Calculated properties

compound, symmetry, system, functional, remark, result
a 4-atom Sb cluster on α-cristobalite SiO2(101) with 4.9 single silanols per nm², -, lowest heaped or upright form, r2SCAN+rVV10, -, "shortest Sb-Sb distance in the cluster 2.81 Å; closest contact with a surface H atom 2.94 Å; total Bader charge of the cluster 0.09 e; ms of the cluster (Hirshfeld, net) 0.0 μB; adhesion energy of the cluster to the support, without cluster relaxation energy (positive = attractive) 0.51 eV"
Si2Ta, "P6222, no. 180", Mg_Ta, r2SCAN, not checked against measurements, solution energy of Mg relative to bulk Mg and bulk Ta 2.79 eV
wurtzite GaN with La on 8.33% of the cation sites, -, "(0001) film at +1% biaxial strain, one quasi-random Ga44La4N48 cell, uniform polarization reversal through the layered hexagonal structure", HSE06 on r2SCAN+rVV10 geometries, -, calculated energy gap (at the transition state) 2.84 eV
gaseous CuCl(PH3), -, name: chloro(phosphine)copper, binary-encounter-Bethe (BEB) theory on Hartree-Fock orbitals with an ωB97M-V threshold, not checked against measurements; Hartree-Fock's electronic state may differ from DFT's, "σ_ion (total, electron impact, 70 eV) 10.4 Å²; σ_ion (total, electron impact, 100 eV) 10.3 Å²; σ_ion (total, electron impact, 200 eV) 8.65 Å²; σ_ion (total, electron impact, 500 eV) 5.47 Å²; σ_ion (total, electron impact, 1000 eV) 3.45 Å²"
reaction Ni(iPr-dad)2* → Ni(iPr-dad)* + iPr-dad* on Ni-terminated δ-Ni2Si(100) (axes b < a < c), -, "iPr-dad: 1,4-diisopropyl-1,4-diazabutadiene", rev-vdW-DF2, this method puts whole depositions too far uphill, energy of reaction with all species adsorbed separately -2.40 eV
Al4Ca, "I4/mmm, no. 139", "off-center Ca on the Al site, Al 4e site", PBEsol + defect scattering theory, not checked against measurements; may depend on the cell's size, direction-averaged residual resistivity per atomic percent in the dilute limit 38.2 μΩ cm per at.%
hafnium boride HfB2, P6/mmm, Cu-for-B substitution, r2SCAN, not checked against measurements; may not be converged with the cell's size, solution energy of Cu relative to bulk Cu and bulk B 2.40 eV
bare Cu(111), -, "reaction Hf(NEtMe)4 → C12H31HfN4* + H* (by C-H scission; Hf(NEtMe)4 = tetrakis(ethylmethylamido)hafnium) at a full inhibitor layer of 3-hexyne (bound by hexyne → C6H9* + ½ H2; 2.7 per nm²), less one molecule per cell,, 1.48 nm² cell", r2SCAN+rVV10, "not checked against measurements; a product has no bond to the surface, and might desorb; the inhibitors move aside, over an unknown barrier", energy change of reaction from isolated reactants to adsorbed products 0.04 eV
gas-phase dissociative electron attachment e⁻ + tBuSH → (CH3)2CSH + CH3⁻, -, parent molecule: tert-butanethiol, PBE0-D3(BJ)//ωB97X-D3(BJ), not checked against measurements, 0 K thermochemical limit for the reaction 3.39 eV
hydroxylated monoclinic ZrO2(-111) with 4.5 bridging OH nm⁻², -, "reaction O-H* + MoO2Cl2 → O-MoO2Cl* + HCl at a full inhibitor layer of butanal (bound by butanal + H* → C4H9O*; 3.0 per nm²), less one molecule per cell,, 1.33 nm² periodic slab, gas held at 10 Pa", transition-state theory on HSE06-D3(BJ)//r2SCAN+rVV10, "not checked against measurements; from a constrained structure, not a true saddle; the products lie above the transition state; with estimated vibrations", "Arrhenius activation energy of the surface reaction starting from the adsorbed state at 400 °C 1.07 eV; log k (base 10, k in s⁻¹) for the surface reaction from the adsorbed state at 400 °C 5.2; log10 of the reaction probability per surface collision at 400 °C 0.0"
P2O5-SiO2 glass with an atomic ratio Si:P of 8:1 (model composition Si32P4O74), -, "one Cl2 molecule, at rest in the lowest-energy site of one cell, centered 3.14 Å from the nearest atom of the pristine glass, shortest contact Cl–O 2.94 Å", r2SCAN+rVV10, the glass is a bond-switching model, rigid-host harmonic ω_max of the guest 540 1/cm; 2nd highest harmonic frequency from the guest-only partial Hessian 110 1/cm; 3rd highest harmonic vibrational wavenumber of the guest in the rigid glass 100 1/cm; harmonic vibrational frequency of the guest's 4th highest mode with the glass atoms frozen 70 1/cm; harmonic vibrational frequency of the guest's 5th highest mode with the glass atoms frozen 70 1/cm; harmonic vibrational frequency of the guest's 6th highest mode with the glass atoms frozen 50 1/cm
atomic H adsorbed on bare C54-TiSi2(001), -, areal density of adsorbates: 0.64 nm⁻², r2SCAN+rVV10, "the thin slab distorts; the surface is metastable, as it has a lower form", net atoms-in-molecules (Bader) charge on the adsorbate -0.69 e; work function change upon adsorption 0.03 eV; absolute value of the Hirshfeld magnetic moment on the adsorbate 0.00 μB